| formula | case | functional | remark | net s spin on the atom (in its PAW sphere) [electrons] |
|---|---|---|---|---|
| reduced-density amorphous InGaZnO4 (ρ = 4.75 g cm⁻³) | H atom (neighbours Ga at 1.63 Å (which has 3 O), In at 1.89 Å (4 O); nearest O at 2.72 and 2.76 Å) at an O vacancy holding one H (charge 0; as H on metal; the missing O was bonded to 2 In and 1 Ga; nearest metals Ga at 1.7 Å, In at 1.9 Å, Ga at 3.3 Å, In at 3.4 Å and Zn at 3.7 Å) | HSE06 on r²SCAN geometries | a learned potential made the glass; this form is never the stable one in HSE06 | 0.002 |